When trigonal ordered Hf0.5Zr1.5BiP (P3m1) is calculated with DFT (r2SCAN), the Hf 5d PDOS per atom integrated over occupied states is 3.2, the occupied Hf 5d band centre relative to EF is -2.81 eV, the Zr 4d PDOS per atom integrated over occupied states is 3.2, the occupied Zr 4d band centre relative to EF is -2.55 eV, the Bi 6s PDOS per atom integrated over occupied states is 1.6 and the occupied Bi 6s band centre relative to EF is -11.13 eV.
We ran DFT (r2SCAN) on trigonal Rb3CaAs2O6 (P-3m1) and found that its magnetization is 0.050 T and its electron spin polarisation at εF is -100 %.